Simulation summary

formula; symmetry; system; method; result
Ga2AlN3; P3m1; ε_biax = +2% in the (0001) plane; DFT-PBEsol; "lattice constant a 3.215 Å; lattice constant c 7.656 Å; density 5.051 g/cm³; mean distance to the nearest neighbour 1.931 Å; shortest distance from N to its first shell of neighbours 1.892 Å; longest distance from N to its first shell of neighbours 1.964 Å"
AuAlSn2O6; Pmm2; at p = 5 GPa; DFT-PBEsol; "lattice constant a 3.384 Å; lattice constant b 9.189 Å; lattice constant c 3.950 Å; density 7.535 g/cm³; mean distance to the nearest neighbour 1.964 Å"